## zinc-blende silicon carbide, C-site B adjacent to Si-site Al (BC–AlSi), 3C polytype, charge -1, spin 1/2, about C3v symmetry, nucleus: Si with 3 C at 1.89 to 1.91 Å and 1 B at 1.91 Å, 1.91 Å from the atom with the most spin, mean of 3 alike
DD-PBE0 on HSE06 geometries results
remark: the isotropic part lacks core polarization
²⁹Si Fermi contact term: 18.1 MHz
anisotropic part b of the silicon-29 hyperfine interaction (where A∥ = a + 2b): -1.67 MHz

## silicon, interstitial Cr atom adjacent to substitutional Au (Cr_i–Au_Si), charge -1, spin 2, about Cs symmetry, nucleus: Si with 4 Si at 2.31 to 2.36 Å, 4.8 Å from the atom with the most spin, mean of 2 alike
r2SCAN on HSE06 geometries results
remark: sensitive to the k-mesh; the isotropic part lacks core polarization
²⁹Si Fermi contact term: -10.1 MHz
anisotropic part b of the silicon-29 hyperfine interaction (where A∥ = a + 2b): -0.24 MHz